1. Bi2TlCsS4 (space group Pm, no. 6): r2SCAN+rVV10 net magnetic moment 0.00 μB/atom
2. Ca2FeN2 (space group C2/m): DFT-r2SCAN calculated least direct gap 0.91 eV
3. PdGeS3 (space group C2/m, no. 12): r2SCAN+rVV10 density-of-states mass of the electrons 1.01 mₑ, electron mass in the lightest direction 0.35 mₑ, electron mass in the heaviest direction 2.18 mₑ, electrons' distance to the next band at their edge 0.30 eV, density-of-states mass of the holes 1.70 mₑ, hole mass in the lightest direction 1.02 mₑ
4. LiPd2H2 (space group I4/mmm): DFT-PBEsol formation energy -0.34 eV/atom
5. Pt4SrGe12 (space group Im-3, no. 204): DFT-r2SCAN density 8.83 g/cm³, energy above competing phases 21 meV/atom, cohesive energy 4.53 eV/atom, states at Fermi level 0.49 per eV per atom
6. ordered CuTe0.6Se0.4 (space group Pmmn, no. 59): r2SCAN+rVV10 net magnetic moment 0.00 μB/atom
7. YLuBr3Cl3 (space group R3, no. 146): r2SCAN+rVV10 formation energy -2.37 eV/atom
8. TiTa2S6 (space group P-31m): DFT-r2SCAN net magnetic moment 0.00 μB/atom
9. TiGePo (space group R-3m, no. 166): r2SCAN+rVV10 volume 23.3 Å³/atom
10. GaZnPt4Si (space group P4/mmm, no. 123): DFT-PBEsol density 15.22 g/cm³, states at Fermi level 0.21 per eV per atom
11. Ni3FeO4 (space group C2/m): derived from harmonic phonons (r2SCAN+U, with PBEsol+U's Born charges) harmonic heat capacity per volume at 298 K by r2SCAN+U 3.59 MJ/(m³·K)
12. Hg3GeSeS4 (space group P1): DFT-r2SCAN mean electron effective mass 0.18 m_e
13. AgBaO2 (space group P4_2/mmc, no. 131): DFT-r2SCAN width of the hyperbolic range of photon energy 0.00 eV, chroma C* 7, lightness L* 56, redness a* -2, yellowness b* 7, least plasma energy over polarisations 2.66 eV
14. ordered In0.5Al0.5As (space group R3m, no. 160): r2SCAN+rVV10 density 4.79 g/cm³, energy above competing phases 25 meV/atom, cohesive energy 3.59 eV/atom
15. LaLiI2 (space group P3m1, no. 156): r2SCAN+rVV10 formation energy -1.22 eV/atom
16. BaBr2Cl4 (space group I4/mmm): r2SCAN, of the electrons alone refractive index 1.888
17. SnNbTi2 (space group Fm-3m, no. 225): DFT-r2SCAN volume 17.8 Å³/atom
18. TlSe-type InKS2 (space group I4/mcm, no. 140): r2SCAN+rVV10 formation energy -1.15 eV/atom
19. Sn2EuCl6 (space group P-62m, no. 189): r2SCAN+rVV10 (remark: the magnetic order is undecided) largest atomic moment 6.79 μB, magnetisation 0.37 T, size of the spin polarisation at Fermi level 81 %, lead of parallel spins over the best other order 0.0 meV per magnetic atom
20. ThSrAs2 (space group R-3m, no. 166): DFT-HSE06 net magnetic moment 0.00 μB/atom
21. MgBi2I2 (space group R-3m, no. 166): r2SCAN+rVV10 formation energy -0.68 eV/atom
22. CaO (calcium oxide) (space group P6_3/mmc, no. 194): DFT-r2SCAN density 3.39 g/cm³, cohesive energy 5.54 eV/atom; vs lab value: CaO (Fm-3m): density 3.345 g/cm³ (298 K), cohesive energy 1062.5 kJ/mol (298 K, enthalpy of atomisation at 298.15 K)
23. MgAl2B6 (space group P6/mmm): anisotropic Eliashberg theory in r2SCAN superconducting temperature by anisotropic Eliashberg theory in r2SCAN 0.0 K
24. thortveitite-type magnesium pyroarsenate: DFT-HSE06 calculated band gap 5.52 eV
25. HfRbCsF6 (space group F-43m, no. 216): DFT-r2SCAN volume 20.5 Å³/atom
26. SrPd3Be2 (space group P6/mmm): DFT-PBEsol resistivity at 300 K of a square wire 8 nm wide 7.9 μΩ cm
27. SnTl2CuRh2 (space group Cmmm, no. 65): DFT-r2SCAN volume 19.9 Å³/atom
28. SnNiCoSb (space group P3m1, no. 156): DFT-r2SCAN resistivity at 300 K of a square wire 8 nm wide in r2SCAN 15.0 μΩ cm
29. DyLaOSe2 (space group P4/nmm, no. 129): DFT-r2SCAN volume 24.2 Å³/atom
30. Ba2Ge2HF (space group R3m): DFT-r2SCAN density 5.07 g/cm³, cohesive energy 3.98 eV/atom
31. ScOCl (space group Pmmn): DD-r2SCANH excess of the least direct gap over the band gap by DD-r2SCANH 0.00 eV
32. Ca2NH (calcium nitride hydride) (space group Fd-3m, no. 227): DFT-r2SCAN density 2.48 g/cm³, energy above competing phases -44 meV/atom, cohesive energy 3.77 eV/atom